Computed values

crystal	symmetry	system	method	remark	A(¹¹⁵In) principal value (smallest in magnitude) [MHz]	principal ¹¹⁵In hyperfine coupling constant of intermediate magnitude [MHz]	principal ¹¹⁵In hyperfine coupling constant of largest magnitude [MHz]
zinc blende indium(III) phosphide	#216	(V_P + S_P) complex, charge +1, spin 1/2, about C1 symmetry, nucleus: In with 3 P at 2.56 to 2.60 Å and 1 In at 3.22 Å, with the most spin	HSE06	this charge is never the stable one; the isotropic part lacks core polarization	1777	1787	2045
bixbyite In2O3	Ia-3	N on O's site next to Zn on In's site, charge +2, spin 1, on the In site with 6 O at a mean 2.19 Å, about C1 symmetry, nucleus: In with 5 O at 2.09 to 2.19 Å, 3.4 Å from the atom with the most spin	HSE06	the isotropic part lacks core polarization	-0.84	-1.61	6.96